## Pt2CoTe6 [P-31m]
r²SCAN+rVV10 results
electric field gradient Vzz at Pt: 7.89 ×10²¹ V/m²
electric field gradient asymmetry η at the platinum nucleus: 0.00

## AuLaSe [P4/nmm]
r²SCAN+rVV10 results
electric field gradient Vzz at La: -0.01 ×10²¹ V/m²
electric field gradient Vzz at Au: 35.5 ×10²¹ V/m²
electric field gradient asymmetry η at the gold nucleus: 0.00
absolute value of the nuclear quadrupole coupling constant of gold: 470 MHz
highest ν_NQR(Au): 235 MHz